Computed values

r2SCAN+rVV10 predicts that CaAcInBr6 (P-31c) has a ΔHf of -1.90 eV per atom. DFT-r2SCAN predicts that fluorite-type LuH₂ (Fm3̄m) has a bulk modulus B0 of 97 GPa.